Compound, Symmetry, System, Theory, Remark, Result
4H-SiC, P63mc, "Pt on Si's site, on the hexagonal site of Si, net spin 1 μB at charge +1 and 2 μB at charge 0", DD-r²SCAN, "the spin is unsure; such barriers missed their lab check, and real ones can be far lower", "ΔE_b for h⁺ capture (Marcus), initial charge state 0 0.80 eV"
m-HfO2, -, "substitutional tungsten impurity at the hafnium site, net spin 1 μB at charge +1 and 2 μB at charge 0", HISS, "the host also self-traps holes; such barriers missed their lab check, and real ones can be far lower", "ΔE_b for h⁺ capture (Marcus), initial charge state 0 1.89 eV"
beta-Si3N4, -, "nitrogen interstitial, net spin 1 μB at charge -2 and 0 μB at charge -3, in a metastable form at charge -2", r2SCAN, "one charge is never the lowest (negative U); an unsure charge correction; from an extrapolated curve; such barriers missed their lab check, and real ones can be far lower", "ΔE_b for h⁺ capture (Marcus), initial charge state -3 0.19 eV"
diamond cubic Si, -, "gold interstitial, net spin 1 μB at charge 0 and 0 μB at charge -1, in a metastable form at charge 0", HISS, "one charge is never the lowest (negative U); other motions may carry the capture; the carrier changes its orbital on the way; one vibration describes it poorly; from an extrapolated curve; such barriers missed their lab check, and real ones can be far lower", "ΔE_b for h⁺ capture (Marcus), initial charge state -1 0.05 eV"
alpha-quartz SiO2, P3221, "P on O's site, net spin 0 μB at charge +3 and 1 μB at charge +2", r2SCAN, "it has rearranged away from the named sites; one charge is never the lowest (negative U); a lower electronic state was found; an unsure charge correction; one vibration describes it poorly; such barriers missed their lab check, and real ones can be far lower", "Marcus barrier for conduction-band electron capture by the +3 charge state 2.05 eV; classical barrier for hole capture at charge state +2 (configuration-coordinate diagram) 0.64 eV; ΔE_b for h⁺ capture (Marcus), initial charge state +2 0.41 eV"
wurtzite GaN, -, "vacant nitrogen site complexed with a substitutional scandium impurity at the gallium site, net spin 1 μB at charge +2 and 0 μB at charge +1", r2SCAN, "one charge would lose its carrier to a band; from an extrapolated curve; such barriers missed their lab check, and real ones can be far lower", "Marcus barrier for conduction-band electron capture by the +2 charge state 1.15 eV; ΔE_b for h⁺ capture (Marcus), initial charge state +1 0.24 eV"